First-principles data

When La2Cu2Ga (Immm) is calculated with DFT (r2SCAN), the electronic DOS in a window of about ±0.2 eV centered on the Fermi energy is 0.880 states/eV per atom.
We ran r2SCAN+rVV10 on orthorhombic silver indium diselenide and found that its formation energy per atom is -0.5 eV/atom. When AgInSe2 (I-42d) is measured, the formation enthalpy is -241.8 kJ/mol, or -0.6265 eV/atom.
When the (100) facet of Nb₂WSi₂ (No. 127) (13.1 Å film) is calculated with DFT (PBEsol), the work function is 4.5 eV.
When NbCoC₂ (No. 123) is calculated with DFT (PBEsol), the bulk modulus is 299 GPa.